Computed values

tetragonal Lu₄CS₃ in I4/mmm by N12 → computed band gap 0.0 eV
rhombohedral AgCu₅ in R32 by r2SCAN+SOC → density of electronic states g(E) within roughly 0.2 eV on either side of the Fermi level 0.315 states/eV per atom
orthorhombic Al₂B₃N₄Sb in Imm2 by PET-OMAD-S (machine-learned potential) → E_form -0.5 eV per atom
tetragonal Al₅P₄Sb in I4̄, -4.5% biaxial strain parallel to (001), zero out-of-plane strain by HSE → computed minimum direct energy gap 1.947 eV